r2SCAN meta-GGA predicts that MgHgC<sub>4</sub>N<sub>4</sub>S<sub>4</sub> (I-4, no. 82) has a lattice constant a of 11.35 Å, a density of 2.663 g/cm³ and a nearest-neighbor distance averaged over all atoms of 1.465 Å.
HSE06 hybrid DFT predicts that Ir<sub>2</sub>PdZn<sub>4</sub> (I4/mmm, no. 139) has a volume per atom of 15 Å³/atom.
DFT (PBEsol) predicts that BaMgZn2 (Fm-3m) has a volume per atom of 24 Å³/atom.
LAK gives rock salt hafnium mononitride a D(E) averaged from about 0.2 eV below to about 0.2 eV above E<sub>F</sub> of 0.300 states/eV per atom and a Fermi velocity averaged over the Fermi surface of 10.96 10⁵ m/s.